Simulation summary

Calculations on a substitutional Fe impurity at the Si site in orthorhombic silicon carbodiimide nitride (Aea2) with hybrid DFT (HSE06) yield a distance from the Fe atom to its nearest neighbour, N (charge +1) of 1.79 Å, a displacement of the Fe atom from the lattice site (charge +1) of 0.09 Å, a distance from the Fe atom to its nearest neighbour, N (charge 0) of 1.84 Å, a displacement of the Fe atom from the lattice site (charge 0) of 0.11 Å, a distance from the Fe atom to its nearest neighbour, N (charge -1) of 1.88 Å and a displacement of the Fe atom from the lattice site (charge -1) of 0.16 Å.